Computed values

We ran HSE06 hybrid DFT on Y on W's site beside an adatom of H in free-standing monolayer 2H-WS2 (remark: the same atoms are lower as another defect; such sites, shapes and spins missed their lab check) and found that its q_Bader(Y), charge state 0 is 1.76 e, its nearest-neighbor distance of the H atom (to S) in the 0 charge state is 1.35 Å, its height of hydrogen above the surface atomic plane of the 2D layer (charge state 0) is 1.19 Å, its q_Bader(H), charge state 0 is 0.08 e, its total spin magnetisation (q = -1) is 1 μB and its nearest-neighbor distance of the Y atom (to S) in the -1 charge state is 2.58 Å.

We ran r2SCAN meta-GGA on the point defect Y_Sn in Zn₂SnO₄ in P4₁22, tetragonal and found that its Bader charge of the Y atom in charge state +1 is 2.19 e and its Bader charge of the Y atom in charge state -1 is 2.20 e.

When the point defect Y_In in InAl₃P₄ in P4̄3m, cubic (alloy with an ordered atomic arrangement) is calculated with r2SCAN meta-GGA, the Bader charge of the Y atom in charge state 0 is 1.85 e.

We ran r²SCAN+rVV10 on the added Y atom (originally bonded to 6 F) carrying 3 acac (the surface has 3 F fewer) on YF3(010) with one added YF3 unit (1.66 nm² cell) and found that its Bader charge of the Y atom is 2.35 e, its sum of the Bader charges of the ligands is -2.24 e, its distance the Y atom is displaced outwards is 0.26 Å, its d_min(Y–surface) is 2.28 Å and its N_b(Y–surface), remaining is 3.